Ga2Al2NSb3 (P-4m2)
functional: MACE-MPA-0 (machine-learned potential)
remark: doubtful: it relaxed to a cell whose proportions differ from the given one's by over 8%
isotropic shear modulus μ (Hill approximation): 15.65 GPa
polycrystalline Young's modulus (Hill): 42.94 GPa
elastic stiffness constant C11: 61.40 GPa
elastic stiffness constant C12: 45.46 GPa
elastic stiffness constant C13: 53.29 GPa
elastic stiffness constant C33: 100.9 GPa

cubic SrSnO3 (Pm-3m)
functional: GGA-PBE
isotropic shear modulus μ (Hill approximation): 87.72 GPa
polycrystalline Young's modulus (Hill): 218.2 GPa
elastic stiffness constant C11: 275.3 GPa
elastic stiffness constant C12: 75.19 GPa
elastic stiffness constant C44: 80.34 GPa

Cd2 Ge1 O6 Sn1 (No. 146), on the lattice of Zn2SnGeO6
functional: GGA-PBEsol
isotropic shear modulus μ (Hill approximation): 86.85 GPa
polycrystalline Young's modulus (Hill): 234.8 GPa
elastic stiffness constant C11: 448.7 GPa
elastic stiffness constant C12: 268.8 GPa
elastic stiffness constant C13: 191.7 GPa

MgSnN2 (magnesium tin nitride) (No. 160)
functional: GGA-PBEsol
isotropic shear modulus μ (Hill approximation): 55.49 GPa
polycrystalline Young's modulus (Hill): 144.6 GPa
elastic stiffness constant C11: 228.1 GPa
elastic stiffness constant C12: 86.91 GPa
elastic stiffness constant C13: 60.36 GPa
elastic stiffness constant C33: 230.8 GPa

Ge1 Si3 (No. 115)
functional: AM05
isotropic shear modulus μ (Hill approximation): 58.05 GPa
polycrystalline Young's modulus (Hill): 141.5 GPa
elastic stiffness constant C11: 168.8 GPa
elastic stiffness constant C12: 28.44 GPa
elastic stiffness constant C13: 54.64 GPa

Al1 B1 Sb2 (No. 160)
functional: PET-OMAD-S (machine-learned potential)
isotropic shear modulus μ (Hill approximation): 36.33 GPa
polycrystalline Young's modulus (Hill): 91.93 GPa
elastic stiffness constant C11: 107.2 GPa
elastic stiffness constant C12: 37.27 GPa
elastic stiffness constant C13: 36.42 GPa
elastic stiffness constant C33: 161.5 GPa

HgCd2SeTe2 (P3m1)
functional: Stillinger-Weber (force field)
isotropic shear modulus μ (Hill approximation): 20.43 GPa
polycrystalline Young's modulus (Hill): 53.37 GPa
elastic stiffness constant C11: 75.29 GPa
elastic stiffness constant C12: 32.15 GPa
elastic stiffness constant C13: 29.75 GPa
elastic stiffness constant C33: 78.92 GPa

As1 Cl1 Li4 (No. 166)
functional: GGA-PBEsol
isotropic shear modulus μ (Hill approximation): 15.73 GPa
polycrystalline Young's modulus (Hill): 37.88 GPa
elastic stiffness constant C11: 60.26 GPa
elastic stiffness constant C12: 13.97 GPa
elastic stiffness constant C13: 7.00 GPa